Simulation summary

1. amorphous Si2N2O with 1.7 NH2, 3.4 OH and 3.4 NH per nm², etch step (*NH)(*O)SiF2 + HF(g) + H2O(g) → (*NH)SiF3 + *OH + H2O(g) (HF breaking the Si-O back bond, with H2O as the proton's relay; once the site has reacted with 1 HF), at the Si that starts bonded to F at 1.58, F at 1.60, O at 1.62 and N at 1.68 Å, whose 1.62 Å bond breaks, 1.18 nm² cell: rev-vdW-DF2//r²SCAN+rVV10 (remark: r2SCAN+rVV10 missed its lab check on barriers; a higher saddle may lie on the way; a lower path may exist; its edge-sharing tetrahedra may be unusually reactive; one patch of a glass that a learned potential made; one site of one small amorphous model; the saddle covers only a later part of the step; the surface is metastable, as it has a lower form) energy barrier from the adsorbed reactants to the transition state 2.99 eV, transition-state energy relative to the separated reactants 1.35 eV
2. reactant complex of the gas-phase oxidative addition Ir(EtCp)(CO) + SiH2Cl2 → Ir(SiH2Cl)(EtCp)Cl(CO), multiplicity = 3: r²SCAN-D4//ωB97X-D3(BJ) (remark: not checked against measurements; strong spin-orbit coupling is left out) relative enthalpy ΔH at 298 K (isolated reactants taken as zero) -31.5 kJ/mol
3. amorphous InZnO_x (In/Zn = 2/1), O atom (neighbours Zn at 1.86 Å (which has 4 O), Zn at 1.90 Å (4 O), In at 2.09 Å (6 O); 2.34 Å from the defect) at interstitial H (charge -1; as H on metal; nearest metals In at 1.9 Å, In at 2.0 Å, Zn at 2.5 Å, Zn at 2.8 Å and In at 3.0 Å): r²SCAN (remark: not checked against measurements; a learned potential made the glass; usually not the lowest form at this charge; without the cell's charged background, about 0.2 eV higher per unit of positive charge; with the core hole its sign may differ) O 1s XPS binding energy shift (initial-state approximation) referenced to the mean of all O sites in the defect-free film -0.72 eV, initial-state O 1s core-level shift (CLS) from the same atom's binding energy in the pristine structure -0.57 eV
4. amorphous In-Ga oxide (In:Ga = 1:2), Ga atom (bonded to 5 O at 1.88 to 2.00 Å), defect-free, quenched sample 4: r²SCAN (remark: such values missed their lab check; a learned potential made the glass; the sign means little, as η is near 1) quadrupole interaction constant C_Q of the ⁷¹Ga nucleus -10.6 MHz, electric field gradient asymmetry parameter 0.91
5. nickel disilicide in Fm-3m, Hf in solid solution, rich limits from the elemental reference phases or the onset of spontaneous vacancy formation, neglecting secondary compound phases: PBEsol on r²SCAN geometries (remark: the same calculation in r2SCAN missed its lab check; this route is in doubt) equilibrium activation energy Q for diffusion via Ni vacancies in the Ni-rich limit, measured from its lowest-energy site 7.59 eV, Q (V_Ni mechanism, equilibrium, Si-rich, from the most stable site) 4.20 eV
6. hexagonal La2O3(0001) hydroxylated to 10.0 OH groups/nm², C atom (in C7H11NZr; bonded to 3 H and N; one of 2 alike) of the adsorbed product of the step O-H* + O-Zr(C5H5)(NMe2)2* → (O)2Zr(C5H5)(NMe2)* + HNMe2 (earlier: ZrCp(NMe2)3 binds at O-H and loses NMe2 as HNMe2), surface coverage 0.83 nm⁻²: PBEsol ΔSCF on r²SCAN+rVV10 geometries (remark: its lab check passed, but had no case like this; one of several forms of this termination; the surface is metastable, as it has a lower form; the product may have lower forms; a little less sure, as it converged slowly) C 1s BE (vs. E_vac of the adsorbate-free surface, one-point calibration to experiment) 288.94 eV
7. Re2 on S-deficient monolayer MoS2 (freestanding, one S vacancy per 16 top S sites), lowest-energy structure found, unreacted with the surface: HSE06+D3(BJ)//r²SCAN+rVV10 (remark: the same calculation in r2SCAN+rVV10 missed its lab check; rests on an intact structure that is metastable against reacting with the surface; the flat form isn't level) binding energy per atom relative to free atoms (positive = bound) 4.37 eV
8. dissociation of adsorbed N2H4 into 2 adsorbed NH2 on Ru(0001) at an O precoverage of 5.9 nm⁻², simulation cell of 1.02 nm² in the surface plane: optB88-vdW//rev-vdW-DF2 (remark: the same calculation in rev-vdW-DF2 missed its lab check on clean surfaces' barriers) Ea from the adsorbed reactant 0.36 eV, reverse activation barrier from the separately adsorbed products 1.40 eV, ETS(covered) − ETS(clean), both relative to the gas phase -0.04 eV